Calculated properties

According to a test of r2SCAN's magnetic order (no splitting calculated), CeAgSe2 (space group I41md) (remark: not an altermagnet, but too close in energy to one to be ranked) has an average altermagnetic splitting ⟨ΔE⟩ from HSE06 of 0.000 eV.